Calculated properties

Within r2SCAN + spin-orbit coupling, hole transport in Sr2Pd3P3 in Immm (remark: The undoped crystal's own electrons and holes change the coefficient by 10 μV/K or more up to 10²¹ per cm³ at 300 K, up to 10²¹ at 600 K and up to 10²¹ at 900 K, and the second set's often at heavier doping and lower temperature too. Those values, of which some even have their sign reversed, hang on the overlap, and on giving electrons and holes the same relaxation time. r2SCAN can close a real gap) is found to have a 300 K Seebeck coefficient when doped to 1e+18 carriers per cubic centimeter of 0 μV/K, a 300 K Seebeck coefficient when doped to 1e+19 carriers per cubic centimeter of 0 μV/K, a 300 K Seebeck coefficient when doped to 1e+20 carriers per cubic centimeter of 0 μV/K and a 300 K Seebeck coefficient when doped to 1e+21 carriers per cubic centimeter of 1 μV/K.

Within r2SCAN + spin-orbit coupling, TiV2Pd9 in P4/mmm is found to have a MAE/V of -0.057 MJ/m³ and an anisotropy energy E_ani of -0.031 meV per magnetic atom.

Within r2SCAN + spin-orbit coupling, IrPtCu2 in R-3m is found to have a MAE/V of -6.30 MJ/m³ and an anisotropy energy E_ani of -2.1 meV per magnetic atom.

Ni6Rh5Cu in Cmmm was studied in r2SCAN + spin-orbit coupling, where its MAE/V equals 1.92 MJ/m³, its anisotropy energy E_ani equals 0.16 meV per magnetic atom, its anisotropy field Ba equals 6.0 T, its hardness parameter κ equals 1.94 and its theoretical (BH)_max equals 127 kJ/m³.

Mg2ScCl6 in P-1 was studied in r2SCAN+rVV10 shifted to the HSE06 gap, where its optical constant n at 589 nm equals 1.20.

V6CrSn in Pm-3 was studied in r2SCAN, where its paramagnetic Curie temperature θp equals 178 K.

Ba2Ca4N in I4/mmm was studied in r2SCAN, where its electric field gradient (EFG) Vzz at barium nuclei equals -2.25 ×10²¹ V/m², its asymmetry parameter of the electric field gradient at Ba equals 0.00, its modulus of the barium nuclear quadrupole coupling e²Qq/h equals 12.9 MHz, its maximum barium nuclear quadrupole resonance (NQR) frequency equals 6.43 MHz, its electric field gradient (EFG) Vzz at nitrogen nuclei equals -1.23 ×10²¹ V/m² and its asymmetry parameter of the electric field gradient at N equals 0.00.

CrNiRu in P21/m was studied in r2SCAN + spin-orbit coupling, where its MAE/V equals 0.039 MJ/m³ and its anisotropy energy E_ani equals 0.0088 meV per magnetic atom.

Within HSE06 + spin-orbit coupling, CaRhIn4 in Pmma is found to have a thermoelectric power of the undoped crystal parallel to the a axis at 600 K of 1 μV/K, a thermoelectric power of the undoped crystal parallel to the a axis at 900 K of 2 μV/K, an intrinsic Sbb(600 K) of 4 μV/K and an intrinsic Sbb(900 K) of 6 μV/K.

Within HSE06, the C_O-Al_Si associate in quartz (SiO2) in P3221 (remark: Al_Si–C_O(-3) is lower with its parts further apart; Al_Si–C_O(-3) may not be converged) is found to have an ε(-2/-3) − Ev of 6.47 eV and an Ec − ε(-2/-3) of 1.34 eV.

The point defect V_Ca in Ca2Ge3O8 in C2/m (in the growth that favours it most) was studied in r2SCAN with HSE06 band edges (remark: further charges may be stable), where its formation energy at the VBM for charge state +4 equals 1.91 eV, its formation energy at the VBM for charge state +3 equals 1.81 eV and its formation energy at the VBM for charge state +2 equals 2.43 eV.

Within r2SCAN + spin-orbit coupling, Ba2CoIr in R3m is found to have a theoretical (BH)_max of 8 kJ/m³.

Within r2SCAN, Ca4Al in Ibam is found to have an electron population outside the atomic regions per formula unit of 0.25.

Within r2SCAN+U, IrV3O9 in C2/c is found to have an effective mass of the electron polaron of 3.8 mₑ.

Sr3MnN3 in P63/m was studied in r2SCAN + spin-orbit coupling, where its Mn orbital moment for magnetization along the a axis equals 0.001 μ_B.

Within GW (G0W0@r2SCAN), Hf2Ni2GaSb in I-42d is found to have a theoretical smallest direct band-gap energy Eg,dir of 0.68 eV, a theoretical E_gap with SO coupling of 0.62 eV and a theoretical lowest direct energy gap with spin–orbit effects of 0.62 eV.

Within r2SCAN+rVV10 with HSE06 band edges, Fm-3m PbTe(100) on Pna21 CdP2(010) (remark: this method missed its lab check) is found to have a band offset VBM(PbTe) − VBM(CdP2) of 0.07 eV and a band offset CBM(PbTe) − CBM(CdP2) of -1.82 eV.

YCo2Ga3 in Cmcm was studied in r2SCAN (remark: The state that began with all its spins parallel has lost its moments, and lies 15 meV per spin above this order in r2SCAN, which is far less than parallel spins do in the model. So its spins don't follow the model, and none of these values can be relied on), where its paramagnetic Curie temperature θp equals -267 K.

Within r2SCAN, Ti2CrRh in P4/mmm is found to have a spin wave stiffness D of 1400 meV Å² and an Aex of 8.5 pJ/m.

Iridium-193 Mössbauer spectra of IrPt2Sb6 in P-31m was studied in r2SCAN, where its QS(Ir) equals -1.82 mm/s, its electric field gradient (EFG) Vzz at iridium nuclei equals -11.8 ×10²¹ V/m² and its asymmetry parameter of the electric field gradient at Ir equals 0.00.

Within r2SCAN, gold-197 Mössbauer spectra of Y3AuC2 in P63/mmc is found to have a QS(Au) of 0.95 mm/s, an electric field gradient (EFG) Vzz at gold nuclei of 8.99 ×10²¹ V/m² and an asymmetry parameter of the electric field gradient at Au of 0.00.

Within r2SCAN + spin-orbit coupling, Fe2CoB2 in Immm is found to have a MAE/V of 0.043 MJ/m³ and an anisotropy energy E_ani of 0.0039 meV per magnetic atom.

a film of Ia-3 Sc2O3(110) on Pm-3m CsPbF3(110) was studied in r2SCAN+rVV10 with HSE06 band edges (remark: this method missed its lab check), where its band offset CBM(Sc2O3) − CBM(CsPbF3) equals 1.49 eV.

Th2O(PO4)2 in Cmce (at 300 K) was studied in r2SCAN, where its lattice thermal conductivity (κl) along [100] equals 4.1 W m-1 K-1, its b-direction phonon thermal conductivity kph equals 2.5 W m-1 K-1 and its lattice thermal conductivity along [001] equals 2.3 W m-1 K-1.